DFT results

According to r²SCAN, orthorhombic MoFe2B4 (#71) has a unscreened plasma energy of free electrons of 3.47 eV, a sunlight absorbed by an opaque piece of 44 %, a daylight through a 10 nm film of 19 % and a mean interband ε2 from 800 to 2500 nm of 36. According to r²SCAN+rVV10, trigonal AsTe2 (#164) has a unscreened plasma energy of free electrons of 9.32 eV, a least unscreened plasma energy over polarisations of 8.91 eV, a lowest plasmon of 5.99 eV, a plasmonic quality −ε1/ε2 at 633 nm of 2.6, a sunlight absorbed by an opaque piece of 11 % and a daylight through a 10 nm film of 19 %. At the r²SCAN level, Pt12Ga3Ge (P4/mmm) shows a unscreened plasma energy of free electrons of 3.16 eV, a least unscreened plasma energy over polarisations of 3.03 eV, a lowest plasmon of 21.14 eV, a sunlight absorbed by an opaque piece of 41 %, a daylight through a 10 nm film of 9 % and a width of hyperbolic range of 0.00 eV. According to r²SCAN, tetragonal Mg3AgGa12 (#123) has a unscreened plasma energy of free electrons of 8.65 eV, a least unscreened plasma energy over polarisations of 8.18 eV, a lowest plasmon of 13.63 eV, a plasmonic quality −ε1/ε2 at 633 nm of 2.4, a sunlight absorbed by an opaque piece of 12 % and a daylight through a 10 nm film of 12 %.